Simulation summary

r2SCAN predicts that the Ca2Ir2Si(001) surface (space group C2/c) (top layer Si, then Ca) has a work function φ of 3.45 eV. r2SCAN gives the (101) surface of BaAgSn3 (space group I4mm) (ending in half a plane of Ba over Sn and Sn) a work function φ of 2.92 eV.